Calculated properties

binary-encounter-Bethe (BEB) theory on G0W0 levels//ωB97X-D3(BJ) run on gaseous Li(O2CH), name: (formato)lithium (remark: this method missed its lab check) finished: maximum of the total ionization cross section σ_ion(E) for electron collisions = 7.04 Å²